DFT results

| compound | symmetry | method | result | measured |
|---|---|---|---|---|
| GaAuRh2 | P4/mmm | r²SCAN | nearest neighbours (Rh–Ga) 2.54 Å; nearest neighbours (Rh–Au) 2.83 Å | - |
| ZrTi2PdO | I4/mcm | r²SCAN | elastic constant (C11) 275 GPa; elastic constant (C12) 140 GPa; elastic constant (C13) 111 GPa; elastic constant (C33) 278 GPa; elastic constant (C44) 44.5 GPa; elastic constant (C66) 87.7 GPa | - |
| Pt4IrRh3 | I4/mmm | r²SCAN | states at the Fermi level per eV per atom of its element (Rh 4d) 1.70; states at the Fermi level per eV per atom of its element (Ir 5d) 1.43; states at the Fermi level per eV per atom of its element (Pt 5d) 1.25 | - |
| Bi14CrO24 | P1 | HSE06 | calculated band gap 3.22 eV | - |
| Bi3Rh | Im-3 | r²SCAN+rVV10 | field gradient Vzz (Rh) -0.68 ×10²¹ V/m²; field gradient's asymmetry (Rh) 0.00; field gradient Vzz (Bi) -35.2 ×10²¹ V/m²; field gradient's asymmetry (Bi) 0.65; quadrupole coupling size (Bi) 359 MHz; highest NQR line (Bi) 57.7 MHz | - |
| Al3Ba4Ge | Pmm2 | r²SCAN | states at the Fermi level 0.32 per eV per atom | - |
| Ni2Mg | Fd-3m | r²SCAN | energy of formation -0.16 eV/atom | Ni2Mg (P63/mmc): formation enthalpy = -13.5 kcal/mol (298 K) |
| Zn5RhSc6 | Cmmm | r²SCAN | width of hyperbolic range 0.00 eV; mean interband ε2 from 800 to 2500 nm 23 | - |
| AuPtMgLa | R3m | r²SCAN | field gradient Vzz (La) -6.75 ×10²¹ V/m²; field gradient's asymmetry (La) 0.00; quadrupole coupling size (La) 33.6 MHz; highest NQR line (La) 7.20 MHz; field gradient Vzz (Mg) 2.55 ×10²¹ V/m²; field gradient's asymmetry (Mg) 0.00 | - |
| ordered Na0.75Li0.25At | Cmmm | r²SCAN+rVV10 | nearest neighbours (Li–At) 3.17 Å; nearest neighbours (Na–At) 3.25 Å | - |
| NpIBr3 | Pmma | r²SCAN+rVV10 | field gradient Vzz (I) 20.5 ×10²¹ V/m²; field gradient's asymmetry (I) 0.13; quadrupole coupling size (I) 342 MHz; highest NQR line (I) 102 MHz | - |
| AgCu4Sc | F-43m | r²SCAN | absorption of a small sphere in water (400 to 700 nm) 19 μm²/μm³; absorption of a small sphere in water (700 to 1350 nm) 6.1 μm²/μm³ | - |